Simulation summary

Compound & Case & Theory & Remark & Result \\
\hline
clean (-111)-oriented monoclinic HfO2 surface & Cl atom (in Cl3Si; bonded to Si, and to Hf of the surface; Cl-Si 2.22 Å, Cl-surface Hf 2.67 Å) of the adsorbed product of the step SiCl3* → SiCl2* + Cl* (earlier: Si2Cl6 dissociates at its bond to SiCl3; SiCl3 = trichlorosilyl), θ = 0.76 nm⁻² & HSE06 ΔSCF on r2SCAN+rVV10 geometries & not checked against measurements; the product may have lower forms & core-level Cl 2p3/2 binding-energy shift (relative to Cl bonded to Si in gaseous Si2Cl6) -1.77 eV \\
clean TiN(100) surface & Cl atom (in Cl3Si; bonded to Si, and to Ti of the surface; one of 4 alike) of the adsorbed product of the step Si2Cl6 → SiCl3* + SiCl3* (SiCl3 = trichlorosilyl), θ = 0.86 nm⁻² & r2SCAN ΔSCF on r2SCAN+rVV10 geometries & not checked against measurements; the product may have lower forms & core-level Cl 2p3/2 binding-energy shift (relative to Cl bonded to Si in gaseous Si2Cl6, after adding the adsorbate-free surface's work function) -3.82 eV; initial-state part of the Cl 2p3/2 shift (relative to Cl bonded to Si in gaseous Si2Cl6, after adding the adsorbate-free surface's work function) -1.68 eV; final-state (screening) part of the Cl 2p3/2 shift (relative to Cl bonded to Si in gaseous Si2Cl6, after adding the adsorbate-free surface's work function) -2.14 eV \\
pristine Si0.5Ge0.5(100) with buckled dimers in a p(2×2) arrangement & Cl atom (in CH3AlCl; bonded to Al, and to Si of the surface) of reacted AlMe2Cl (split into CH3AlCl (on Ge and Si) and CH3 (on Si)), θ = 0.82 nm⁻² & PBEsol ΔSCF on r2SCAN+rVV10 geometries & not checked against measurements; one random arrangement of the alloy; other products may be lower & core-level Cl 2p3/2 binding-energy shift (relative to Cl bonded to Al in gaseous AlMe2Cl) -0.55 eV \\
0.25 ML O(fcc)/Ir(111)-(2×2) & Cl atom (bonded to Ir of the surface) of reacted TaCl5 (split into Cl4Ta (on Ir and O) and Cl (on Ir)), θ = 0.98 nm⁻² & r2SCAN ΔSCF on r2SCAN+rVV10 geometries & not checked against measurements; other products may be lower & core-level Cl 2p3/2 binding-energy shift (relative to Cl bonded to Ta in gaseous TaCl5, a mean over 5 such atoms, after adding the adsorbate-free surface's work function) -3.49 eV; initial-state part of the Cl 2p3/2 shift (relative to Cl bonded to Ta in gaseous TaCl5, a mean over 5 such atoms, after adding the adsorbate-free surface's work function) -0.80 eV; final-state (screening) part of the Cl 2p3/2 shift (relative to Cl bonded to Ta in gaseous TaCl5, a mean over 5 such atoms, after adding the adsorbate-free surface's work function) -2.69 eV \\
hydroxylated α-Al2O3(0001), with 15.3 bridging OH per nm² & Cl atom (in Cl2Si; bonded to Si; accepting an H bond from O; Cl-Si 2.23 Å) of the adsorbed product of the step O-H* + O-SiCl3* → (O)2SiCl2* + HCl (earlier: SiCl4 binds at O-H and loses Cl as HCl), coverage 0.73 per nm² & r2SCAN ΔSCF on r2SCAN+rVV10 geometries & not checked against measurements; the product may have lower forms & core-level Cl 2p3/2 binding-energy shift (relative to Cl bonded to Si in gaseous SiCl4) -4.08 eV; initial-state part of the Cl 2p3/2 shift (relative to Cl bonded to Si in gaseous SiCl4) -2.98 eV; final-state (screening) part of the Cl 2p3/2 shift (relative to Cl bonded to Si in gaseous SiCl4) -1.10 eV \\
bare β-Si3N4(0001) & Cl atom (bonded to Si, and to Si of the surface; Cl-Si 2.34 Å, Cl-surface Si 2.24 Å) of intact adsorbed SiHCl3, coverage 0.67 per nm² & HSE06 ΔSCF on r2SCAN+rVV10 geometries & not checked against measurements; the surface is metastable, as it has a lower form; at best metastable, as a reacted form is lower & core-level Cl 2p3/2 binding-energy shift (relative to Cl bonded to Si in gaseous SiHCl3) -0.63 eV \\
NH2/H-terminated AlN(10-10) (one NH2 on each top-layer Al, one H on each top-layer N) & Cl atom (bonded to Si; accepting 2 H bonds from N; one of 2 alike) of intact adsorbed SiCl4, θ = 1.08 nm⁻² & HSE06 ΔSCF on r2SCAN+rVV10 geometries & not checked against measurements & core-level Cl 2p3/2 binding-energy shift (relative to Cl bonded to Si in gaseous SiCl4) -4.31 eV \\
clean (-111)-oriented monoclinic ZrO2 surface & Cl atom (bonded to Si, and to Zr of the surface) of intact adsorbed SiH2Cl2, θ = 0.75 nm⁻² & r2SCAN ΔSCF on r2SCAN+rVV10 geometries & not checked against measurements; at best metastable, as a reacted form is lower & core-level Cl 2p3/2 binding-energy shift (relative to Cl bonded to Si in gaseous SiH2Cl2) -2.02 eV; initial-state part of the Cl 2p3/2 shift (relative to Cl bonded to Si in gaseous SiH2Cl2) -0.28 eV; final-state (screening) part of the Cl 2p3/2 shift (relative to Cl bonded to Si in gaseous SiH2Cl2) -1.74 eV \\
pristine molybdenum (110) substrate & Cl atom (bonded to 3 Mo of the surface; one of 3 alike) of reacted SiMeCl3 (split into CH3Si (on Mo) and 3 × Cl (on Mo)), θ = 0.89 nm⁻² & r2SCAN ΔSCF on r2SCAN+rVV10 geometries & not checked against measurements; other products may be lower & core-level Cl 2p3/2 binding-energy shift (relative to Cl bonded to Si in gaseous SiMeCl3, after adding the adsorbate-free surface's work function) -2.17 eV; initial-state part of the Cl 2p3/2 shift (relative to Cl bonded to Si in gaseous SiMeCl3, after adding the adsorbate-free surface's work function) 1.09 eV; final-state (screening) part of the Cl 2p3/2 shift (relative to Cl bonded to Si in gaseous SiMeCl3, after adding the adsorbate-free surface's work function) -3.26 eV \\
pristine rhodium (111) substrate & Cl atom (in Cl2MoO; bonded to Mo, and to Rh of the surface) of reacted MoOCl4 (split into Cl2MoO (on Rh) and 2 × Cl (on Rh)), θ = 1.01 nm⁻² & PBEsol ΔSCF on r2SCAN+rVV10 geometries & not checked against measurements; other products may be lower & core-level Cl 2p3/2 binding-energy shift (relative to Cl bonded to Mo in gaseous MoOCl4, after adding the adsorbate-free surface's work function) -1.74 eV \\
amorphous SiO2 with 4.1 OH groups/nm² & Cl atom (in Cl2Ta; bonded to Ta; accepting an H bond from O) of the adsorbed product of the step O-H* + (O)2TaCl3* → (O)3TaCl2* + HCl (earlier: TaCl5 binds at O-H and loses Cl as HCl, then the grafted group loses Cl as HCl to another O-H), θ = 0.69 nm⁻² & PBEsol ΔSCF on r2SCAN+rVV10 geometries & not checked against measurements; one small patch, and a learned potential made the glass; the surface is metastable, as it has a lower form; the product may have lower forms & core-level Cl 2p3/2 binding-energy shift (relative to Cl bonded to Ta in gaseous TaCl5, a mean over 5 such atoms) -1.02 eV \\
bare Ge(100), with buckled dimers (p(2×2)) & Cl atom (bonded to Ge of the surface; one of 2 alike) of the adsorbed product of the step MoO2Cl* → MoO2* + Cl* (earlier: MoO2Cl2 dissociates at its bond to Cl), coverage 0.78 per nm² & HSE06 ΔSCF on r2SCAN+rVV10 geometries & not checked against measurements; the product may have lower forms & core-level Cl 2p3/2 binding-energy shift (relative to Cl bonded to Mo in gaseous MoO2Cl2) -3.56 eV \\